DFT results

VASP (PBEsol) gives Ge:Ga (N_Ga = 10^20 cm⁻³, T<sub>growth</sub> = 700 °C) (remark: an upper limit) a log10 of the compensating charge density in e/cm³ of 12.
VASP (PBEsol with hybrid band edges) predicts that WS<sub>2</sub> (dopant: Nb, doping density: 10^20.43/cm³, growth: 650 °C at anion share 0.85) (remark: an upper limit) has a log10 of the compensating charge density in e/cm³ of 12.